Calculated properties

When a Ga atom (with a share of the trapped electrons; neighbours O at 1.81, 1.83 and 1.97 Å; nearest metal Ga at 2.46 Å; 2.46 Å from the defect) at interstitial H (charge -1; as a hydroxyl; nearest metals Zn at 2.4 Å, Ga at 2.5 Å, In at 2.5 Å, In at 2.8 Å and Ga at 3.2 Å) in low-density a-InGaZnO4 model with ρ = 5.53 g·cm⁻³ is calculated with r2SCAN ΔSCF (remark: not checked against measurements; a learned potential made the glass; metals trap two of the electrons, and in HSE06 such forms are almost never as stable as charge +1; includes a lasting rearrangement of the glass; without the cell's charged background, about 0.2 eV higher per unit of positive charge), the Ga 2p BE shift vs. mean Ga BE of the defect-free film is -0.23 eV.